Computed values

Crystal, Space group, Theory, Volume [Å³/atom]
TiOs2Be2, I4/mmm, DFT-r2SCAN, 12
SmCu4Al8, I4/mmm, DFT-r2SCAN, 15